Simulation summary

| Formula | Case | Theory | Remark | Estimated outward kinetic energy of the ejected Ni atom after a recoil of 7.637 eV [eV] | Estimated outward kinetic energy of the ejected Ni atom after a recoil of 8.638 eV [eV] |
|---|---|---|---|---|---|
| bare NiSi(010), in the setting Pnma, whose b is the shortest axis | recoil ejection of Ni from the surface, kick along the outward normal to Ni, 3 Ni-Ni and 4 Ni-Si bonds to the surface, 0.03 Å below the highest atom, 1.13 nm² cell at 0 K | r2SCAN molecular dynamics | not checked against measurements | 0.02 | 1.52 |